Calculated properties

tetragonal Sn₂GeC in P4̄m2, +2% (001) biaxial strain, out-of-plane dimension fixed by DFT (r2SCAN) → mean nearest-neighbor separation 2.397 Å, minimum first-shell distance around C 2.331 Å, d_max from C to its first coordination shell 2.331 Å
MoSe₂, freestanding sheet by DFT-LDA → mean nearest-neighbor separation 2.498 Å, out-of-plane distance between the outermost atoms 3.310 Å, lattice parameter a 3.241 Å, mean bond length between the Se site and its 3 nearest neighbours 2.498 Å